DFT results

r2SCAN meta-GGA run on hexagonal Co2Ge (P63/mmc) finished: ρ = 9.16 g cm⁻³, decomposition energy (negative if stable) = 138 meV/atom, crystal binding energy relative to isolated atoms = 4.38 eV per atom, total DOS at the Fermi energy = 0.62 per eV per atom [measured: density 8.91 g/cm³ (hexagonal)]